DFT results

crystal & space group & functional & d ln M/d ln V & bulk modulus (K) [GPa] \\
\hline
ScCr2Te4 & C2/m & r2SCAN+rVV10 & 0.38 & 52.9 \\
FeNi6As & P4/mmm & r2SCAN & 1.28 & 196 \\
ordered LaCo2Ge0.5Si1.5 & P4mm & r2SCAN & 2.98 & 106 \\
Sc2Zr3Al3 & Pm & r2SCAN & 1.37 & 89.0 \\
Ag7CuF12 & R-3 & r2SCAN & -0.02 & 48.8 \\
YHf2Sn & Cmcm & r2SCAN & -0.11 & 85.0 \\
Sr3NiRh2O9 & P-3m1 & r2SCAN+U & 0.03 & 160 \\
Sc2AlCrO6 & R3 & r2SCAN+U & 0.16 & 197 \\